DFT results

crystal  symmetry  method  mean on-site force constant Φ_ii of Gd [N/m]  mean on-site force constant Φ_ii of C [N/m]  mean on-site force constant Φ_ii of Br [N/m]
Gd2CBr  No. 194  r²SCAN  137  101  60